Calculated properties

WSnS2Se2, Te_{Se} (2-fold site) in a sheet, 12.5% Te doping | GGA-PBEsol (remark: doubtful) | density of states within about 0.4 eV of the Fermi level 0.353 states/eV per atom
orthorhombic Au3Cu13 (Amm2, orthorhombic), Ga_{Au} (next to 2 Au and 10 Cu), 1 in every 6 substituted | HSE (remark: doubtful: it includes the strain energy of another functional's geometry) | substitution energy -0.41 eV
Nb3Mo2Ru, (010) surface slab, ~14 Å thick ({110} of the parent cubic lattice), outermost Ru replaced by Pt | rev-vdW-DF2 (remark: doubtful) | density of states within about 0.2 eV of the Fermi level 0.729 states/eV per atom
tetragonal La2ZrRh4Sb3 (P-4m2, tetragonal), Bi_{Sb} (5-fold site), 1 in every 9 substituted | r²SCAN | lattice constant a 4.409 Å | lattice constant c 11.22 Å | mean distance from the doped site to its 5 nearest neighbours 2.719 Å | change in volume per atom 0.678 %